DFT results

Within GGA-PBEsol, tetragonal Sr2MgRhO6 (I4/m) (remark: not the ground state) is found to have a net magnetic moment μ of 0.2 μ_B/atom.
The (100) surface plane of tetragonal KMnTe2 (I-4m2) (6.4 Å film) was studied in TM (remark: doubtful), where its net magnetic moment μ equals 0.6 μ_B/atom.
The (001) surface plane of tetragonal Pd2Ni (I4/mmm) (10.9 Å film) was studied in r²SCAN, where its net magnetic moment μ equals 0.5 μ_B/atom.
orthorhombic FeGeOSe (Pca21) was studied in HSEsol (remark: not the ground state), where its net magnetic moment μ equals 1.0 μ_B/atom.
Within r²SCAN, a (101) film of CrAl4 (about 12 Å thick ({215} on the underlying tetragonal axes), with In for the outermost Al) is found to have a net magnetic moment μ of 0.6 μ_B/atom.
The (110) surface of TiFe2Si (Fm-3m) (4.0 Å film) was studied in r2SCAN+rVV10 (remark: doubtful), where its net magnetic moment μ equals 0.5 μ_B/atom.
Within GGA-PBEsol, rhombohedral FrRuF6 (R-3m) is found to have a net magnetic moment μ of 0.4 μ_B/atom.
Within r2SCAN+rVV10, the (001) surface plane of cubic NaRhF6 (Fm-3m) (4.2 Å film) is found to have a net magnetic moment μ of 0.2 μ_B/atom.
Within DFT-LDA, the (111) surface plane of cubic CrRh3 (Pm-3m) (6.5 Å film) is found to have a net magnetic moment μ of 0.1 μ_B/atom.
Within HSE, BaRu2O8 (C2/m) is found to have a net magnetic moment μ of 0.2 μ_B/atom.
The (001) surface of RhNi5Cu6 (P2/m) (12.3 Å film) was studied in r²SCAN, where its net magnetic moment μ equals 0.3 μ_B/atom.
Within HISS, the (11-20) surface plane of rhombohedral CuO2Br (R-3m) (9.4 Å film) is found to have a net magnetic moment μ of 0.3 μ_B/atom.
Within GGA-PBEsol, the (110) surface of ErZn2 (Imma) (3.7 Å film) is found to have a net magnetic moment μ of 0.8 μ_B/atom.
The (110) surface plane of tetragonal MoFe2Pt3 (P4/mmm) (7.6 Å film) was studied in r²SCAN, where its net magnetic moment μ equals 1.2 μ_B/atom.
Within DFT-LDA, cubic PuRu (Pm-3m) (remark: doubtful) is found to have a net magnetic moment μ of 2.1 μ_B/atom.
CmO2 (Fm-3m) was studied in r²SCAN, where its net magnetic moment μ equals 2.0 μ_B/atom.